First-principles data

## amorphous SiO2 with 4.1 OH groups/nm², surface O atom (bonded to Si, and to S of the adsorbate; 2.3 Å below the adsorbate-free surface's top heavy atom) beside adsorbed atomic S, adsorbed at a surface density of 0.69 × 10¹⁴ per cm²
r2SCAN+rVV10 results
remark: one small patch, and a learned potential made the glass; the surface is metastable, as it has a lower form; a bond of the surface opens
bond length O-Si: 1.66 Å
bond length O-S (to the adsorbate): 1.69 Å